[PBEsol] MgZnSnO4 (Imma): effective mass of electrons = 0.28 m0
[PBEsol] YScGaN3 (P3m1, No. 156): effective mass of electrons = 0.35 m0
[GLLB-SC] NaBiTi2O6 (P4mm, No. 99), at 4 gigapascals (remark: doubtful): effective mass of electrons = 0.94 m0
[PBEsol] ordered Mg0.4Cd0.6Te (R3m, No. 160): effective mass of electrons = 0.10 m0
[PBE] GeSiO4 (C2221), -1% uniaxial strain along [001]: effective mass of electrons = 0.53 m0
[PBE+D3(BJ)] InB7N8 (Amm2, No. 38): effective mass of electrons = 0.64 m0
[PBEsol] LaLuTaNbO8 (P2, No. 3), +2% equibiaxial strain in (010), other strain components zero (remark: doubtful): effective mass of electrons = 2.66 m0
[LDA] CdS (P6_3mc, No. 186), ε_biax = +1% in the (10-10) plane: effective mass of electrons = 0.10 m0 [measured: unstrained CdS (phase not stated): electron mass 0.2 m_e (isotropic)]
[PBEsol] Pb3In2O5F2 (I4/mmm, No. 139): effective mass of electrons = 0.48 m0
[PBEsol] WSnS4 (I-4, No. 82): effective mass of electrons = 0.84 m0
[rSCAN] PCl3 (R-3, No. 148), at 1 gigapascals: effective mass of electrons = 1.64 m0
[PBEsol] GeTiO4 (F-43m, No. 216), with the lattice vectors of GeSiO4: effective mass of electrons = 3.60 m0